Simulation summary

| Compound | Symmetry | Case | Method | Result |
|---|---|---|---|---|
| TiPtCu2 | P4/mmm | on the lattice of HfPtCu2 | SCAN | mean density of states in a window of roughly ±0.2 eV centred on E_F 0.866 states/eV per atom; average band velocity magnitude at E_F 3.508 10⁵ m/s; near-E_F spin polarization 20.41 %; largest on-site spin moment 0.574 Bohr magnetons |
| Sc2SbO2 | I4/mmm | - | DFT (r2SCAN) | density 4.893 g/cm³; mean distance to the closest neighbouring atom 2.325 Å; lattice constant a 3.625 Å; length of lattice vector c 12.59 Å; average nearest-neighbor distance at the 4-coordinate Sc site 2.070 Å |